Calculated properties

Task: estimate the LC-ωPBE-D3(BJ)/SMD//B3LYP-D4 result for the aqueous cleavage of the In-O bond of In(OH)2(H2O)-OIn(OH)2(H2O) (a cluster model of In2O3) by oxalic acid (3 additional explicit waters, etchant concentration 1 mol/L, via initial coordination of the entering group to the metal) (remark: this method missed its lab check; the change with temperature is unreliable; rough, as its top isn't a saddle; the metal has fewer neighbors than in many solids, so may react far more easily than its film; the metal may hold too few waters; ωB97M-V's barriers on metals are below measured ones; forms with a further bridge, which can be much lower, were left out).
Answer: log10 of the Eyring rate per bond in s⁻¹ (80 °C, 1 mol/L of etchant) 4.6

Q: What does r2SCAN-D4/SMD//B3LYP-D4 give for the aqueous oxidation of the Si-Si bond of SiH(GeH3)2-SiH3 (a cluster model of SiGe) by peracetic acid (single-step oxidation in 1 M etchant, 3 extra water molecules treated explicitly) (remark: this method missed its lab check; the change with temperature is unreliable)?
A: The log10 of the Eyring rate per bond in s⁻¹ (80 °C, 1 mol/L of etchant) is 0.3.

Q: What does ωB97M-V/C-PCM//B3LYP-D4 give for Si(OSiH3)(CH3)2–OSiH3 + HF (aqueous Si–O cleavage, low-k organosilicate cluster model) (plus 3 explicit H2O, etchant conc. 1 M, proceeding associatively) (remark: this method missed its lab check; the change with temperature is unreliable)?
A: The log10 of the Eyring rate per bond in s⁻¹ (80 °C, 1 mol/L of etchant) is -3.8.

Q: What does LC-ωPBE-D3(BJ)/SMD//B3LYP-D4 give for the aqueous cleavage of the Si-N bond of Si(NH2)2(OH)-N(SiH3)2 (a cluster model of silicon nitride) by HF2⁻ (3 further explicit waters, etchant at 1 mol/L, associative path) (remark: this method missed its lab check; the change with temperature is unreliable; probably overstates the barrier, as another protonated group would leave first; ωB97M-V's Si-N barriers are far below those from measured etch rates)?
A: The log10 of the Eyring rate per bond in s⁻¹ (80 °C, 1 mol/L of etchant) is 4.0.

Task: estimate the PBE0-D3(BJ)/SMD//B3LYP-D4 result for the SiH3–OSiH3 + HF/H3O⁺ reaction in water (Si–O cleavage, cluster model of hydrogen silsesquioxane) (3 extra explicit H2O, [preassociated etchant] = 1 M, associative mechanism) (remark: this method missed its lab check; the change with temperature is unreliable).
Answer: log10 of the Eyring rate per bond in s⁻¹ (80 °C, 1 mol/L of preassociated etchant) 3.3

Task: estimate the r2SCAN-D4/SMD//B3LYP-D4 result for water attack on Ge(OH)3-H with Ge–H bond rupture in aqueous media (microsolvated by 3 additional waters, in pure water, associative channel) (remark: this method missed its lab check; the change with temperature is unreliable; ωB97M-V's barriers for Ge and SiGe are far above those from measured etch rates).
Answer: log10 of the Eyring rate per bond in s⁻¹ (80 °C, in pure water) -5.7 and log10 of the Eyring rate per bond in s⁻¹ (160 °C, in pure water) -3.8

Q: What does LC-ωPBE-D3(BJ)/SMD//B3LYP-D4 give for the aqueous cleavage of the Si-N bond of Si(NH2)3-NHSiH3 (a cluster model of silicon nitride) by NH2O⁻ (3 further explicit waters, etchant at 1 mol/L, associative path) (remark: this method missed its lab check; the change with temperature is unreliable; ωB97M-V's Si-N barriers are far below those from measured etch rates)?
A: The log10 of the Eyring rate per bond in s⁻¹ (80 °C, 1 mol/L of etchant) is 1.9.

Task: estimate the DLPNO-CCSD(T)/CBS//B3LYP-D4 plus ωB97M-V/SMD solvation result for aqueous Si-Sn scission with HF as the etching species (SiF3-SnH3 cluster for SiGeSn) (plus 3 explicit H2O, etchant conc. 1 M, proceeding associatively) (remark: this method missed its lab check; the change with temperature is unreliable).
Answer: log10 of the Eyring rate per bond in s⁻¹ (80 °C, 1 mol/L of etchant) 1.9

Task: estimate the PBE0-D3(BJ)/SMD//B3LYP-D4 result for the aqueous cleavage of the Ga-As bond of GaCl2(H2O)-AsH2 (a cluster model of GaAs) by OH⁻ (3 further explicit waters, etchant at 1 mol/L, hydrolysis) (remark: this method missed its lab check; the change with temperature is unreliable; the metal has fewer neighbors than in many solids, so may react far more easily than its film; the metal may hold too few waters; ωB97M-V's barriers on metals are below measured ones).
Answer: log10 of the Eyring rate per bond in s⁻¹ (80 °C, 1 mol/L of etchant) -3.6

Task: estimate the LC-ωPBE-D3(BJ)/SMD//B3LYP-D4 result for Si-N bond breaking by H2O in the water-solvated Si(NH2)3-NHSi(CH3)3 cluster model of SiCN (microsolvated by 3 additional waters, in pure water, associative channel) (remark: this method missed its lab check; the change with temperature is unreliable; ωB97M-V's Si-N barriers are far below those from measured etch rates).
Answer: log10 of the Eyring rate per bond in s⁻¹ (80 °C, in pure water) 0.3 and log10 of the Eyring rate per bond in s⁻¹ (160 °C, in pure water) 0.9

Q: What does PBE0-D3(BJ)/SMD//B3LYP-D4 give for aqueous-phase scission of the silicon–oxygen bond in Si(OH)3-OSiH3 (a molecular model for SiO2) by the HF2⁻ ion (plus 2 explicit H2O, etchant conc. 1 M, proceeding associatively) (remark: this method missed its lab check; the change with temperature is unreliable)?
A: The log10 of the Eyring rate per bond in s⁻¹ (80 °C, 1 mol/L of etchant) is 4.4.

Q: What does PBE0-D3(BJ)/SMD//B3LYP-D4 give for the aqueous-phase reaction of HF plus H3O⁺ with the yttrium silicate model cluster Y(OH)2(H2O)–OSi(OH)3 that breaks the Y–O bond (3 more waters included explicitly, 1 mol dm⁻³ etchant with its components already associated, metal first takes up the new ligand) (remark: this method missed its lab check; the change with temperature is unreliable; the metal has fewer neighbors than in many solids, so may react far more easily than its film; the metal may hold too few waters; ωB97M-V's barriers on metals are below measured ones; forms with a further bridge, which can be much lower, were left out)?
A: The log10 of the Eyring rate per bond in s⁻¹ (80 °C, 1 mol/L of preassociated etchant) is 6.9.